Relaxed structures from a DFT study of an N vacancy near the interface of SiO2 on GaN(1-100)

They can include metastable forms and reference structures, such as a clean host or a free molecule. Learned potentials proposed many of the starting structures, and made any amorphous part.

A periodic cell (Ga80H4N79O70Si35, net moment 1 μB), relaxed in r2SCAN:
268
Lattice="12.7344 0 0 0 10.3688 0 -0.7418 0.9081 25.2844" pbc="T T T"
N 10.89 4.723 0.407
Ga 10.903 2.751 0.589
N 4.569 4.858 0.634
Ga 10.926 7.954 0.63
Ga 1.393 8.06 0.595
N 10.847 9.909 0.638
N 1.462 10.051 0.593
Ga 1.403 2.813 0.682
N 7.709 4.627 0.697
N 1.396 4.765 0.665
Ga 7.725 8.034 0.676
Ga 4.59 2.901 0.807
Ga 4.547 8.078 0.803
N 4.619 10.033 0.825
Ga 7.729 2.717 0.949
N 7.694 10.004 0.898
Ga 12.518 0.257 1.485
Ga 9.335 5.382 1.54
Ga 12.479 5.443 1.46
N 12.509 2.207 1.568
Ga 2.964 5.498 1.599
N 9.329 7.33 1.598
N 12.544 7.394 1.559
Ga 9.343 0.231 1.715
Ga 2.982 0.299 1.69
N 2.977 2.25 1.686
N 9.406 2.175 1.725
Ga 6.167 5.444 1.655
N 2.917 7.44 1.67
N 6.156 7.388 1.686
Ga 6.145 0.283 1.837
N 6.109 2.223 1.837
N 12.503 4.801 3.338
Ga 12.509 2.843 3.408
N 2.965 4.824 3.44
N 9.348 4.792 3.418
Ga 9.332 7.992 3.435
Ga 12.524 8.024 3.389
N 12.523 9.992 3.363
Ga 9.37 2.842 3.52
Ga 2.963 2.869 3.507
N 6.15 4.819 3.498
Ga 2.937 8.043 3.501
Ga 6.152 8.016 3.526
N 2.959 10 3.499
N 9.346 9.951 3.517
Ga 6.146 2.869 3.611
N 6.144 9.965 3.611
Ga 1.341 5.442 4.337
Ga 10.951 5.438 4.34
N 10.939 7.379 4.315
Ga 1.343 0.267 4.367
Ga 10.959 0.254 4.367
N 1.35 2.227 4.386
N 7.774 2.205 4.449
N 10.962 2.213 4.415
Ga 7.77 5.44 4.39
Ga 4.542 5.458 4.405
N 1.343 7.387 4.379
N 4.531 7.402 4.425
N 7.761 7.384 4.415
Ga 7.768 0.245 4.452
Ga 4.534 0.263 4.459
N 4.533 2.218 4.461
Ga 11.061 8.041 6.147
Ga 1.35 2.855 6.229
Ga 10.955 2.859 6.246
N 1.341 4.827 6.206
N 4.551 4.812 6.245
N 7.775 4.807 6.235
N 10.979 4.837 6.218
Ga 1.216 8.024 6.22
N 1.355 9.985 6.209
N 10.943 9.999 6.207
Ga 7.77 2.849 6.273
Ga 4.546 2.855 6.278
Ga 4.512 8.028 6.266
Ga 7.784 8.023 6.252
N 4.538 9.977 6.274
N 7.759 9.973 6.274
N 2.941 2.201 7.144
Ga 6.167 5.439 7.15
Ga 2.937 5.452 7.144
N 9.444 7.397 7.126
N 6.162 2.204 7.159
N 9.364 2.21 7.178
N 12.518 2.194 7.168
Ga 9.379 5.444 7.153
Ga -0.194 5.497 7.233
N 2.871 7.404 7.183
N 6.147 7.39 7.154
Ga 2.937 10.607 7.162
Ga 6.147 10.612 7.159
Ga 9.363 10.617 7.152
Ga 12.52 10.608 7.156
Ga -0.223 2.81 8.999
Ga 2.956 2.827 8.97
Ga 6.168 2.839 8.991
Ga 9.35 2.828 9.022
N -0.217 4.756 9.04
N 2.953 4.787 8.972
N 6.174 4.793 8.988
N 9.362 4.781 8.993
Ga 6.151 8.017 8.998
Ga 9.397 8.015 8.969
N -0.199 9.889 8.969
N 2.958 9.96 8.989
N 6.148 9.966 8.98
N 9.357 9.968 8.98
Ga -0.133 7.905 9.071
Ga 2.948 8.016 9.055
N 7.781 7.356 9.84
N 1.371 2.143 9.866
N 4.566 2.179 9.862
N 7.745 2.206 9.947
N 10.934 2.167 9.946
Ga 1.383 5.437 9.937
Ga 4.56 5.435 9.873
Ga 7.774 5.402 9.929
Ga 1.377 10.543 9.937
Ga 4.551 10.587 9.906
Ga 7.743 10.619 9.87
Ga 10.956 10.571 9.904
Ga 10.926 5.393 9.973
N 10.956 7.346 9.961
N 4.557 7.385 9.966
N 1.446 7.374 10.145
Ga 1.379 2.844 11.644
Ga 7.784 8.022 11.634
Ga 4.553 2.837 11.662
N 1.366 4.804 11.74
N 4.562 4.796 11.677
N 4.534 9.947 11.724
N 10.955 9.935 11.726
N 7.727 9.967 11.667
Ga 7.717 2.825 11.81
Ga 10.944 2.826 11.784
N 7.79 4.768 11.791
N 10.907 4.774 11.819
Ga 4.577 8.012 11.84
Ga 10.969 7.989 11.783
N 1.387 9.918 11.769
Ga 1.431 7.999 12.056
N 2.957 2.213 12.525
N -0.161 2.128 12.622
N 9.337 2.133 12.645
Ga 6.15 5.369 12.648
N 6.257 7.325 12.603
Ga 9.329 10.569 12.59
N 6.093 2.129 12.715
Ga 2.988 5.4 12.668
N 9.326 7.408 12.651
Ga -0.2 10.53 12.702
Ga 6.138 10.535 12.66
Ga 2.966 10.603 12.722
Ga -0.211 5.348 12.766
Ga 9.341 5.426 12.815
N -0.238 7.302 12.923
N 3.115 7.355 13.129
H 9.362 2.405 13.63
Si 2.902 2.848 14.17
O 2.897 4.435 14.171
O 5.995 4.399 14.178
O 6.101 9.528 14.185
O 9.173 9.764 14.189
H 2.893 10.263 14.197
Si 0.04 2.741 14.255
Si 5.765 2.825 14.322
O -0.19 4.323 14.271
Si 6.381 7.956 14.253
Si 9.224 8.168 14.258
O -0.223 9.598 14.278
Si 12.153 8.057 14.526
O 9.45 5.022 14.592
O 1.514 2.283 14.789
O 4.284 2.336 14.823
Si 3.649 7.467 14.904
O 7.835 7.589 14.892
O 5.227 7.065 14.953
O 10.607 7.737 14.951
O 11.652 1.902 15.06
O 6.692 2.143 15.419
O 3.701 8.908 15.694
O 0.172 7.365 15.768
O 2.868 6.438 15.87
Si 9.351 4.705 16.165
O 7.891 4.134 16.531
Si 11.363 2.286 16.6
O 10.371 3.527 16.595
Si 7.265 2.692 16.822
O 8.241 1.469 17.148
O 9.619 5.876 17.246
O 0.028 2.724 17.264
Si 3.907 9.169 17.298
O 10.776 1.028 17.424
Si 0.105 7.588 17.385
Si 2.797 6.419 17.503
O 0.406 9.169 17.566
O 2.803 10.302 17.66
O 1.254 6.594 17.955
O 3.64 7.717 17.986
O 5.299 9.64 18.006
O 6.27 2.933 18.055
Si 9.357 1.08 18.205
O 3.433 5.103 18.188
O 11.485 7.297 18.195
Si 1.439 9.996 18.48
Si 10.121 6.543 18.624
Si 0.427 2.512 18.814
O 9.03 10.031 18.825
O 0.811 0.972 19.069
O 1.637 3.478 19.121
O 8.94 7.515 19.139
O 9.401 2.254 19.323
O 4.139 2.792 19.393
Si 3.103 4.02 19.359
Si 5.729 2.556 19.521
Si 5.634 9.85 19.608
O 1.824 9.008 19.675
O 11.941 2.943 19.761
O 6.05 1.021 19.86
O 10.435 5.601 19.929
Si 8.553 8.899 19.854
O 6.938 8.977 20.058
Si 10.584 2.4 20.425
O 4.309 9.556 20.517
O 6.38 3.439 20.722
O 3.134 4.659 20.833
Si 2.909 8.774 20.828
O 10.877 0.911 20.948
O 3.285 7.225 20.898
O 8.159 5.344 21.151
O 5.471 5.844 21.221
O 9.421 9.088 21.228
Si 9.759 5.086 21.319
O 10.078 3.502 21.486
Si 6.682 4.804 21.532
Si 3.871 5.892 21.53
O 12.06 8.997 21.772
Si 10.709 9.914 21.794
O 2.067 9.162 22.142
O 10.345 5.773 22.701
Si 0.586 9.304 22.784
O 3.473 5.813 23.11
O 0.318 10.892 23.107
O 6.688 4.688 23.157
O 10.531 10.441 23.307
O 2.631 0.914 23.84
O 8.211 11.068 23.817
O 8.262 6.614 23.936
O 5.428 11.102 23.882
Si 9.87 6.48 24.09
O 5.625 6.831 24.128
O 0.551 8.441 24.146
Si 6.892 5.861 24.246
Si 9.745 1.057 24.278
Si 1.096 1.308 24.254
O 10.43 7.944 24.346
O 10.094 2.622 24.358
O 0.786 2.872 24.362
Si 4.033 6.642 24.368
Si 6.861 1.195 24.541
Si 4.03 1.327 24.5
O 4.075 2.923 24.547
O 3.476 8.125 24.517
H 7.012 8.755 24.45
O 6.959 2.768 24.666
H 0.691 6.013 24.984

A periodic cell (Ga80H4N79O70Si35, net moment 1 μB), relaxed in r2SCAN:
268
Lattice="12.7344 0 0 0 10.3688 0 -0.7418 0.9081 25.2844" pbc="T T T"
N 10.882 4.694 0.408
Ga 10.896 2.72 0.59
N 4.556 4.833 0.635
Ga 1.382 8.036 0.613
N 10.844 9.879 0.647
N 1.455 10.026 0.605
Ga 1.395 2.787 0.691
N 7.695 4.601 0.692
N 1.387 4.74 0.67
Ga 10.923 7.926 0.653
Ga 7.717 8.009 0.683
Ga 4.58 2.875 0.809
Ga 4.529 8.053 0.828
N 4.609 10.007 0.838
Ga 7.72 2.69 0.941
N 7.687 9.978 0.905
Ga 12.511 0.227 1.499
Ga 9.321 5.351 1.531
Ga 12.471 5.412 1.466
N 12.501 2.177 1.574
Ga 2.952 5.475 1.606
N 9.321 7.299 1.607
N 12.542 7.364 1.592
Ga 9.339 0.201 1.722
Ga 2.973 0.274 1.704
N 9.395 2.143 1.718
N 2.97 2.226 1.693
Ga 6.156 5.417 1.654
N 2.897 7.417 1.705
N 6.146 7.361 1.689
Ga 6.139 0.259 1.843
N 6.102 2.197 1.835
N 12.495 4.769 3.345
Ga 12.5 2.805 3.416
N 2.951 4.808 3.446
N 9.324 4.751 3.398
Ga 9.323 7.959 3.443
Ga 12.525 7.992 3.43
N 12.525 9.955 3.375
Ga 2.952 2.85 3.512
Ga 9.362 2.799 3.516
N 6.135 4.792 3.494
Ga 2.911 8.021 3.544
Ga 6.142 7.99 3.527
N 9.341 9.913 3.525
N 2.954 9.976 3.514
Ga 6.138 2.844 3.609
N 6.138 9.939 3.616
Ga 1.332 5.435 4.348
Ga 10.92 5.394 4.313
N 10.927 7.34 4.335
Ga 1.339 0.236 4.385
Ga 10.961 0.181 4.387
N 10.951 2.141 4.405
N 1.344 2.198 4.39
N 7.765 2.173 4.445
Ga 4.533 5.437 4.406
Ga 7.755 5.406 4.385
N 4.525 7.382 4.434
N 7.749 7.351 4.416
Ga 4.53 0.243 4.465
Ga 7.763 0.216 4.454
N 4.526 2.197 4.461
N 1.32 7.386 4.488
Ga 1.344 2.845 6.223
Ga 10.924 2.801 6.224
N 10.885 4.742 6.158
N 1.336 4.814 6.201
N 4.545 4.791 6.242
N 7.744 4.77 6.226
Ga 10.993 7.888 6.204
N 10.975 9.883 6.234
N 1.358 9.969 6.231
Ga 4.545 2.839 6.276
Ga 7.763 2.815 6.269
Ga 4.541 8.017 6.272
Ga 7.76 8 6.25
N 7.762 9.949 6.276
N 4.541 9.967 6.283
Ga 1.305 8.011 6.386
N 2.937 2.202 7.147
N 12.505 2.192 7.15
Ga 2.94 5.433 7.144
Ga 6.155 5.424 7.149
Ga 9.338 5.404 7.143
Ga 12.444 5.502 7.065
N 9.371 7.355 7.149
N 6.157 2.191 7.165
N 9.352 2.162 7.18
N 2.96 7.379 7.224
N 6.151 7.375 7.167
Ga -0.21 10.608 7.17
Ga 2.944 10.612 7.173
Ga 6.153 10.603 7.164
Ga 9.376 10.569 7.155
N -0.211 4.854 8.931
Ga 2.967 2.849 8.969
Ga 6.173 2.843 8.992
Ga 9.349 2.835 9.014
Ga -0.22 2.87 8.959
N 2.963 4.803 8.975
N 6.179 4.796 8.991
N 9.365 4.786 8.988
Ga 6.167 8.018 9.006
Ga 9.409 8.021 8.976
Ga -0.043 8.066 9.041
N -0.192 10.012 9.012
N 2.965 9.983 9.003
N 6.157 9.968 8.987
N 9.369 9.973 8.994
Ga 2.981 8.035 9.078
N 1.368 2.209 9.854
N 4.571 2.192 9.864
N 7.749 2.216 9.949
N 10.945 2.226 9.933
Ga 7.782 5.412 9.929
Ga 10.949 5.44 9.925
Ga 1.379 5.476 9.901
Ga 4.569 5.45 9.875
N 7.798 7.365 9.853
N 11.027 7.395 9.898
Ga 4.565 10.601 9.913
Ga 7.751 10.628 9.873
Ga 10.955 10.631 9.915
N 4.581 7.399 9.986
Ga 1.396 10.614 9.952
N 1.468 7.409 10.147
Ga 1.382 2.886 11.636
Ga 7.795 8.043 11.638
Ga 4.56 2.857 11.662
N 1.364 4.842 11.71
N 4.571 4.814 11.679
Ga 10.996 8.02 11.746
N 4.545 9.969 11.734
N 7.737 9.989 11.674
N 10.963 9.968 11.725
Ga 7.723 2.844 11.811
Ga 10.951 2.87 11.77
N 7.799 4.785 11.79
N 10.922 4.819 11.782
N 1.401 9.955 11.774
Ga 4.593 8.034 11.852
Ga 1.447 8.032 12.052
N 2.957 2.241 12.518
N -0.159 2.163 12.61
N 9.35 2.162 12.638
Ga 2.99 5.429 12.647
Ga 6.16 5.388 12.65
N 6.273 7.343 12.61
N 9.354 7.434 12.631
Ga 9.341 10.595 12.592
N 6.098 2.15 12.718
Ga -0.203 5.386 12.746
Ga -0.192 10.563 12.7
Ga 2.977 10.631 12.73
Ga 6.149 10.555 12.668
Ga 9.358 5.452 12.798
N -0.223 7.338 12.909
N 3.128 7.378 13.13
H 9.38 2.438 13.622
Si 0.037 2.776 14.242
Si 2.896 2.882 14.16
O 6.003 4.42 14.181
O 2.879 4.468 14.15
Si 9.246 8.188 14.245
O 6.118 9.546 14.193
O 9.189 9.784 14.188
H 2.913 10.299 14.208
Si 5.764 2.848 14.323
O -0.196 4.357 14.251
Si 6.398 7.974 14.257
O -0.213 9.627 14.276
Si 12.168 8.085 14.515
O 9.464 5.033 14.574
O 1.51 2.317 14.78
O 4.276 2.376 14.819
Si 3.662 7.48 14.904
O 7.86 7.603 14.879
O 10.625 7.753 14.942
O 11.654 1.93 15.047
O 5.243 7.085 14.959
O 6.675 2.149 15.423
O 3.705 8.919 15.695
O 0.189 7.389 15.755
O 2.884 6.445 15.867
Si 9.357 4.714 16.148
O 7.896 4.138 16.504
Si 11.367 2.297 16.592
O 10.378 3.541 16.591
Si 7.273 2.7 16.815
O 8.255 1.479 17.129
O 9.612 5.882 17.235
O 0.031 2.728 17.262
Si 3.906 9.176 17.3
O 10.782 1.033 17.409
Si 0.109 7.594 17.375
Si 2.803 6.425 17.498
O 0.404 9.175 17.574
O 2.801 10.307 17.663
O 1.257 6.598 17.944
O 3.64 7.725 17.988
O 5.298 9.646 18.01
O 6.296 2.94 18.063
Si 9.363 1.082 18.192
O 3.436 5.109 18.185
O 11.488 7.29 18.18
Si 1.439 10 18.486
Si 10.12 6.545 18.613
Si 0.428 2.517 18.812
O 9.027 10.035 18.81
O 0.812 0.978 19.072
O 1.639 3.483 19.116
O 8.942 7.52 19.127
O 9.409 2.248 19.317
O 4.145 2.793 19.372
Si 3.108 4.021 19.351
Si 5.733 2.557 19.517
Si 5.633 9.85 19.612
O 1.825 9.015 19.682
O 11.944 2.944 19.761
Si 8.555 8.902 19.842
O 6.047 1.022 19.863
O 10.43 5.604 19.922
O 6.941 8.979 20.055
Si 10.587 2.398 20.424
O 4.31 9.55 20.524
O 6.374 3.439 20.724
O 3.144 4.65 20.83
Si 2.908 8.768 20.833
O 3.282 7.217 20.891
O 10.882 0.912 20.956
O 8.155 5.345 21.148
O 5.471 5.847 21.228
O 9.425 9.088 21.215
Si 9.755 5.086 21.313
O 10.075 3.502 21.48
Si 6.68 4.803 21.532
Si 3.87 5.888 21.529
O 12.06 8.984 21.773
Si 10.713 9.907 21.791
O 2.064 9.139 22.152
O 10.338 5.769 22.698
Si 0.582 9.284 22.793
O 3.462 5.807 23.108
O 0.311 10.871 23.116
O 6.688 4.676 23.156
O 10.525 10.414 23.309
O 8.205 11.035 23.827
O 2.623 0.883 23.851
O 8.256 6.602 23.944
O 5.418 11.068 23.893
Si 9.864 6.462 24.095
O 5.612 6.815 24.131
Si 6.883 5.848 24.246
O 0.543 8.424 24.159
Si 9.741 1.025 24.285
Si 1.089 1.283 24.266
O 10.089 2.59 24.361
O 0.783 2.848 24.371
Si 4.02 6.624 24.374
O 10.432 7.92 24.368
Si 6.854 1.165 24.546
Si 4.022 1.297 24.51
O 3.455 8.103 24.541
H 7.007 8.731 24.458
O 4.066 2.893 24.551
O 6.947 2.739 24.659
H 0.681 5.985 24.988

A periodic cell (Ga80H4N79O70Si35, charge +1), relaxed in r2SCAN:
268
Lattice="12.7344 0 0 0 10.3688 0 -0.7418 0.9081 25.2844" pbc="T T T"
N 10.893 4.706 0.409
Ga 10.905 2.734 0.584
N 4.571 4.842 0.629
Ga 10.933 7.941 0.638
Ga 1.394 8.046 0.598
N 10.853 9.893 0.642
N 1.464 10.034 0.598
Ga 1.406 2.797 0.676
N 7.712 4.614 0.696
N 1.397 4.75 0.663
Ga 7.736 8.021 0.688
Ga 4.593 2.886 0.797
Ga 4.548 8.064 0.807
N 4.621 10.017 0.831
Ga 7.732 2.703 0.938
N 7.699 9.988 0.904
Ga 12.521 0.242 1.479
Ga 9.337 5.364 1.531
Ga 12.479 5.426 1.451
N 12.512 2.191 1.57
Ga 6.17 5.429 1.645
Ga 2.968 5.483 1.588
N 9.345 7.314 1.624
N 12.548 7.377 1.584
Ga 9.349 0.215 1.714
Ga 2.984 0.285 1.687
N 2.98 2.235 1.684
N 9.407 2.159 1.723
N 2.914 7.424 1.684
N 6.16 7.373 1.688
Ga 6.149 0.271 1.834
N 6.112 2.209 1.833
N 12.505 4.788 3.342
Ga 12.511 2.824 3.403
N 2.968 4.813 3.436
N 9.347 4.778 3.415
Ga 9.34 7.978 3.45
Ga 12.532 8.015 3.405
N 12.527 9.976 3.37
Ga 9.369 2.824 3.513
Ga 2.968 2.856 3.498
N 6.151 4.807 3.494
Ga 2.941 8.032 3.505
Ga 6.156 8.004 3.52
N 9.353 9.933 3.526
N 2.962 9.986 3.505
Ga 6.148 2.857 3.602
N 6.148 9.952 3.613
Ga 1.349 5.43 4.321
Ga 10.945 5.418 4.324
Ga 7.769 0.234 4.449
Ga 10.966 0.229 4.366
Ga 1.348 0.251 4.364
N 1.354 2.209 4.384
N 7.776 2.192 4.448
N 10.963 2.186 4.413
Ga 4.546 5.445 4.396
Ga 7.768 5.425 4.384
N 1.338 7.382 4.426
N 4.535 7.391 4.429
N 7.765 7.37 4.423
N 10.962 7.369 4.38
Ga 4.54 0.254 4.455
N 4.536 2.207 4.459
Ga 1.361 2.84 6.215
Ga 10.941 2.835 6.232
N 1.359 4.814 6.19
N 4.556 4.802 6.24
N 7.765 4.792 6.232
N 10.942 4.81 6.195
Ga 10.935 8.016 6.193
N 1.354 9.961 6.221
N 10.961 9.954 6.226
Ga 4.553 2.846 6.271
Ga 7.765 2.836 6.267
Ga 1.345 8.011 6.254
Ga 4.541 8.026 6.262
Ga 7.754 8.018 6.251
N 4.541 9.973 6.277
N 7.762 9.966 6.277
N 2.943 2.2 7.145
Ga 2.956 5.435 7.141
Ga 12.519 5.427 7.131
N 6.162 2.201 7.164
N 9.362 2.199 7.18
N 12.518 2.202 7.156
Ga 6.165 5.431 7.151
Ga 9.352 5.423 7.155
N 2.924 7.389 7.206
N 6.146 7.383 7.168
N 9.39 7.378 7.157
Ga -0.207 10.62 7.157
Ga 2.947 10.612 7.166
Ga 6.149 10.613 7.164
Ga 9.36 10.611 7.161
Ga -0.223 2.847 8.979
Ga 2.963 2.841 8.97
Ga 6.167 2.846 8.994
Ga 9.342 2.84 9.023
N -0.219 4.829 8.973
N 2.955 4.799 8.97
N 6.173 4.799 8.991
N 9.356 4.791 8.995
Ga 6.146 8.022 9.009
Ga 9.371 8.031 8.989
N -0.202 9.966 8.986
N 2.956 9.978 8.994
N 6.147 9.971 8.985
N 9.357 9.981 8.99
Ga 2.964 8.037 9.063
Ga -0.16 8.052 9.153
N 1.365 2.189 9.859
N 4.565 2.191 9.864
N 10.939 2.212 9.939
Ga 4.562 5.444 9.88
Ga 7.768 5.41 9.94
Ga 1.381 5.458 9.913
N 7.773 7.364 9.856
N 10.962 7.374 9.941
Ga 1.392 10.596 9.948
Ga 4.556 10.601 9.915
Ga 7.736 10.632 9.88
Ga 10.938 10.622 9.918
N 7.744 2.217 9.952
Ga 10.925 5.415 9.955
N 4.55 7.395 9.979
N 1.41 7.404 10.083
Ga 1.376 2.875 11.646
Ga 7.774 8.039 11.647
Ga 4.553 2.85 11.669
N 1.359 4.838 11.715
N 4.561 4.807 11.679
N 4.531 9.963 11.73
N 7.724 9.983 11.674
N 10.951 9.958 11.725
Ga 7.713 2.839 11.82
Ga 10.943 2.855 11.787
N 7.788 4.781 11.796
N 10.91 4.803 11.798
Ga 10.961 8.012 11.792
N 1.384 9.938 11.763
Ga 4.576 8.03 11.852
Ga 1.423 8.025 12.062
N 2.949 2.23 12.52
N -0.164 2.152 12.614
N 9.339 2.153 12.645
N 6.251 7.337 12.606
N 9.324 7.423 12.647
Ga 9.324 10.589 12.601
N 6.09 2.143 12.719
Ga 2.986 5.417 12.659
Ga 6.148 5.381 12.658
Ga -0.203 10.556 12.705
Ga 2.965 10.622 12.729
Ga 6.136 10.55 12.673
Ga -0.213 5.373 12.759
Ga 9.342 5.441 12.817
N -0.241 7.326 12.913
N 3.098 7.373 13.111
H 9.368 2.427 13.63
Si 2.892 2.866 14.168
O 5.991 4.409 14.183
O 2.876 4.453 14.157
O 6.096 9.537 14.19
O 9.166 9.775 14.193
H 2.879 10.273 14.201
Si 0.032 2.762 14.254
Si 5.758 2.837 14.333
O -0.191 4.344 14.256
Si 6.372 7.965 14.259
Si 9.219 8.18 14.263
O -0.223 9.616 14.272
Si 12.152 8.077 14.531
O 9.475 5.027 14.584
O 1.506 2.297 14.781
O 4.271 2.355 14.818
O 5.21 7.071 14.94
Si 3.633 7.481 14.908
O 7.831 7.593 14.887
O 10.606 7.75 14.944
O 11.643 1.922 15.052
O 6.674 2.138 15.426
O 3.694 8.921 15.69
O 0.171 7.381 15.764
O 2.852 6.447 15.862
Si 9.362 4.707 16.162
O 7.901 4.124 16.496
Si 11.371 2.292 16.604
O 10.391 3.543 16.605
Si 7.281 2.686 16.818
O 8.269 1.467 17.116
O 9.607 5.883 17.239
O 0.047 2.718 17.252
Si 3.898 9.177 17.3
O 10.79 1.03 17.423
Si 0.098 7.595 17.389
Si 2.787 6.422 17.499
O 0.398 9.175 17.571
O 2.793 10.307 17.659
O 1.244 6.596 17.951
O 3.631 7.72 17.976
O 5.291 9.643 18.008
O 6.316 2.931 18.07
Si 9.364 1.069 18.195
O 3.424 5.104 18.176
O 11.475 7.299 18.189
Si 1.433 10.001 18.486
Si 10.114 6.54 18.622
Si 0.429 2.516 18.811
O 9.029 10.015 18.799
O 0.809 0.977 19.077
O 1.635 3.484 19.132
O 8.932 7.505 19.144
O 9.394 2.23 19.325
O 4.145 2.787 19.347
Si 3.109 4.014 19.346
Si 5.731 2.553 19.518
Si 5.629 9.847 19.612
O 11.928 2.946 19.736
O 1.82 9.012 19.679
Si 8.551 8.897 19.845
O 6.04 1.018 19.869
O 10.433 5.594 19.923
O 6.937 8.978 20.055
Si 10.585 2.391 20.417
O 4.308 9.539 20.522
O 6.358 3.439 20.73
O 3.171 4.637 20.827
Si 2.906 8.759 20.826
O 10.897 0.908 20.949
O 3.272 7.205 20.875
O 8.161 5.332 21.155
O 5.484 5.861 21.228
O 9.422 9.095 21.216
Si 9.761 5.075 21.313
O 10.082 3.492 21.482
Si 6.68 4.803 21.532
Si 3.881 5.887 21.518
O 12.059 8.977 21.774
Si 10.716 9.907 21.785
O 2.067 9.127 22.151
O 10.347 5.763 22.699
Si 0.584 9.278 22.785
O 3.48 5.812 23.101
O 0.319 10.867 23.111
O 6.685 4.683 23.161
O 10.534 10.422 23.305
O 2.634 0.888 23.845
O 8.215 11.045 23.823
O 8.267 6.608 23.945
O 5.431 11.074 23.891
Si 9.875 6.468 24.086
O 5.628 6.833 24.142
Si 6.893 5.857 24.242
O 0.545 8.421 24.156
Si 9.751 1.038 24.274
Si 1.099 1.287 24.251
O 10.098 2.602 24.36
O 0.79 2.851 24.362
Si 4.034 6.634 24.362
O 10.441 7.926 24.364
Si 6.865 1.175 24.541
Si 4.033 1.305 24.498
O 4.079 2.901 24.544
O 3.465 8.111 24.529
H 7.055 8.73 24.467
O 6.961 2.748 24.661
H 0.69 5.998 24.981
